{"formula": "Nb3CN2", "sg": "Immm", "case": "+4.5% shear strain between [010] and [001]", "xc": "rVV10", "theoretical E_g [eV]": 0.00}
{"formula": "MnNi3", "sg": "P63/mmc", "xc": "DFT (r2SCAN)", "remark": "doubtful", "elastic modulus C44 [GPa]": 68.93, "isotropic Poisson ratio (VRH)": 0.309, "longitudinal wave speed c_L in a polycrystal [km s⁻¹]": 5.757, "transverse sound velocity v_t of the polycrystalline aggregate [km s⁻¹]": 3.026, "elastic Debye temperature θ_D [K]": 449.4}
{"formula": "Y₂Al₃InN₆", "sg": "No. 1", "xc": "PET-OMAD-S (machine-learned potential)", "G_H [GPa]": 53.54, "aggregate Young's modulus Y (VRH) [GPa]": 143.5, "isotropic Poisson ratio (VRH)": 0.341, "longitudinal wave speed c_L in a polycrystal [km s⁻¹]": 6.832, "transverse sound velocity v_t of the polycrystalline aggregate [km s⁻¹]": 3.360, "elastic Debye temperature θ_D [K]": 473.5}
{"formula": "C2H6Cd", "sg": "P21/c", "case": "at 6 GPa", "xc": "r²SCAN+D3(BJ)", "lattice constant a [Å]": 6.339, "b-axis lattice constant [Å]": 7.139, "cell length c [Å]": 6.701, "theoretical density [g cm⁻³]": 3.408, "mean nearest-neighbour (NN) spacing [Å]": 1.200, "shortest H–X distance (X in the first shell) [Å]": 1.083}
{"formula": "perovskite YGaO₃", "sg": "No. 62", "xc": "SCAN0", "theoretical smallest direct gap [eV]": 6.918}
{"formula": "GeSb2S4", "sg": "R-3m", "xc": "r²SCAN+rVV10", "theoretical density [g cm⁻³]": 4.687, "mean nearest-neighbour (NN) spacing [Å]": 2.523, "lattice constant a [Å]": 3.452, "cell length c [Å]": 45.77, "shortest interatomic distance involving Ge [Å]": 2.420}
{"formula": "C₁₀H₁₀Br₂N₂Pd", "sg": "No. 12", "case": "under biaxial strain of -2% in the (100) plane", "xc": "r²SCAN+rVV10", "theoretical E_g [eV]": 2.27}
{"formula": "MoGeO₄", "sg": "No. 113", "xc": "TASK", "electronic density of states near the Fermi level (within about 0.4 eV) [states/eV per atom]": 0.172, "spin polarisation in the vicinity of the Fermi level [%]": 99.99, "maximum spin magnetic moment on a single atom [Bohr magnetons]": 1.899}
{"formula": "Cu₂GaAlO₄", "sg": "No. 164", "case": "under biaxial strain of -0.8% in the (0001) plane", "xc": "PET-MAD-S 1.6 (machine-learned potential)", "E_strained − E_unstrained [meV per atom]": 1.411, "mean in-plane stress σ_∥ (positive = tensile) [GPa]": -2.765}
{"formula": "MnAgGa₂Te₄", "sg": "No. 121", "xc": "DFT-PBEsol", "theoretical density [g cm⁻³]": 5.644, "mean nearest-neighbour (NN) spacing [Å]": 2.655, "lattice constant a [Å]": 6.255, "cell length c [Å]": 12.22, "⟨d_NN⟩ (Ga site, 4-fold coordination) [Å]": 2.701}
{"formula": "AgIn₂F₇", "sg": "No. 166", "case": "-2.25% uniaxial strain parallel to [0001]", "xc": "DFT (r2SCAN)", "remark": "doubtful: two programs disagree under PBEsol", "theoretical smallest direct gap [eV]": 0.976}
{"formula": "MgB₄", "sg": "No. 62", "xc": "r²SCANh", "theoretical smallest direct gap [eV]": 1.319}
{"formula": "Mg₂Y₃Tl", "sg": "No. 164", "xc": "r²SCAN+rVV10", "electronic density of states near the Fermi level (within about 0.2 eV) [states/eV per atom]": 0.781}
{"formula": "AgGaSeSO8", "sg": "C2/m", "case": "C2/m order with 100% unlike pairs", "xc": "B1WC", "theoretical E_g [eV]": 3.34}
{"formula": "AgAu₇CuSn₂", "sg": "No. 8", "case": "-2.25% axial strain along [100] at fixed cross-section", "xc": "DFT (r2SCAN)", "mean nearest-neighbour (NN) spacing [Å]": 2.705, "shortest Ag–X distance (X in the first shell) [Å]": 2.780, "longest center-to-vertex distance in the Ag coordination polyhedron [Å]": 3.313}
{"formula": "Cs2Pt4SeS5", "sg": "Cm", "xc": "hybrid DFT (HSE06)", "formation energy [eV per atom]": -0.85}
{"formula": "BiVF₆", "sg": "No. 148", "xc": "PBEsol+DMFT", "largest local d moment surviving at long times in the paramagnet [Bohr magnetons]": 1.966, "largest unscreened (instantaneous) d-shell local moment [Bohr magnetons]": 2.079}
{"formula": "WCu₂Zn", "sg": "No. 123", "xc": "PET-OMat-S (machine-learned potential)", "remark": "without LO-TO splitting", "highest Γ-point phonon frequency [cm-1]": 217}
{"formula": "CdHg₃S₃Te", "sg": "No. 160", "xc": "N12", "G_H [GPa]": 15.87, "aggregate Young's modulus Y (VRH) [GPa]": 43.03, "elastic modulus C11 [GPa]": 74.87, "elastic modulus C12 [GPa]": 38.20, "elastic modulus C13 [GPa]": 35.09, "elastic modulus C33 [GPa]": 82.02}
{"formula": "Ti2MoRh", "sg": "Fm-3m", "xc": "PET-OMat-S (machine-learned potential)", "remark": "without LO-TO splitting", "highest Γ-point phonon frequency [cm-1]": 254}
{"formula": "ordered Sn₀.₂₅Ge₀.₇₅Te", "sg": "No. 47", "case": "under 2 GPa pressure", "xc": "DFT (LDA)", "theoretical E_g [eV]": 0.00}
{"formula": "Sr₄Sb₂S", "sg": "No. 139", "xc": "SevenNet-l3i5 (machine-learned potential)", "G_H [GPa]": 9.27, "aggregate Young's modulus Y (VRH) [GPa]": 25.43, "isotropic Poisson ratio (VRH)": 0.372, "longitudinal wave speed c_L in a polycrystal [km s⁻¹]": 3.358, "transverse sound velocity v_t of the polycrystalline aggregate [km s⁻¹]": 1.517, "elastic Debye temperature θ_D [K]": 153.0}
{"formula": "Rb₂CdTiO₄", "sg": "No. 82", "xc": "DFT (LDA)", "V/N [Å3/atom]": 17.5}
{"formula": "PtCoO₂", "sg": "No. 166", "case": "sheared by +1.12% between the [11̄00] and [0001] axes", "xc": "hybrid DFT (HSE06)", "electronic density of states near the Fermi level (within about 0.2 eV) [states/eV per atom]": 0.063, "E_strained − E_unstrained [meV per atom]": 0.362, "σ_shear [GPa]": 1.017}